First-principles data

CaF2-type CoSi2, H(i)^{0}, 24-atom supercell, Co-rich conditions
functional: GGA-PBE
formation energy: 0.87 eV

B6 Ca1 [Pm-3m], B(i)^{0}, 56-atom supercell, B-rich conditions
functional: SevenNet-0 (machine-learned potential)
formation energy: 1.59 eV

K4 P2 Zn1 [R-3m], V(Zn)^{0}, 28-atom supercell, referenced to the pure elements
functional: PBEsol+D3
remark: doubtful: it includes the strain energy of another functional's geometry
formation energy: 2.59 eV

NiCuAl [P3m1], neutral Cu-on-Ni antisite, 27-atom cell, from the pure elements
functional: GGA-PBEsol
formation energy: 0.24 eV

Zr2GeSiO8 [I-4], neutral Zr vacancy (site 1 of 2), 24-atom cell, from the pure elements
functional: r²SCAN
remark: doubtful: it includes the strain energy of another functional's geometry
formation energy: 18.22 eV

TiGeSi [Fdd2], neutral Ge vacancy, 36-atom cell, from the pure elements
functional: GGA-PBEsol
formation energy: 2.45 eV

Pd [I4/mmm], B(i)^{0}, in-plane strain: +1% biaxial, plane: (001), cell size: 27 atoms, μ_i = μ_i(pure element)
functional: PET-OMAD-S (machine-learned potential)
formation energy: -1.02 eV

Al1 Ga1 O4 Zn1 [R3m], Ga(Al)^{0}, 28-atom supercell, referenced to the pure elements
functional: GGA-PBEsol
formation energy: 2.49 eV

Pt1 Te2 [P-3m1], V(Pt)^{0}, 27-atom supercell, Pt-rich conditions
functional: GGA-PBE
formation energy: 1.95 eV

In2SeS [P-3m1], neutral Se vacancy, 32-atom cell, from the pure elements
functional: PBE+D3
remark: doubtful: it includes the strain energy of another functional's geometry
formation energy: 2.07 eV

zincblende BP, B(i)^{0}, 54-atom supercell, B-rich conditions
functional: GGA-PBE
formation energy: 5.72 eV

Ga6 Se5 Te1, V(Se)^{0} (site 3 of 3) in a sheet, 36-atom supercell, referenced to the pure elements
functional: GGA-PBEsol
formation energy: 2.87 eV

Cu2 Sb2 Sr1 [P4/nmm], V(Cu)^{0} (5-fold site), 30-atom supercell, referenced to the pure elements
functional: GGA-PBEsol
formation energy: 0.24 eV

C1 N1 Nb2 [R-3m], V(Nb)^{0}, 28-atom supercell, referenced to the pure elements
functional: PET-MAD-S 1.6 (machine-learned potential)
formation energy: 2.45 eV

GeSi3 [P2/m], neutral Si vacancy (next to 2 Ge and 2 Si), 32-atom cell, Si-rich
functional: GGA-PBE
remark: doubtful: it includes the strain energy of another functional's geometry
formation energy: 2.43 eV

Se1 Te1 W1 [P-6m2], Se(i)^{0}, 24-atom supercell, referenced to the pure elements
functional: rev-vdW-DF2
formation energy: 3.42 eV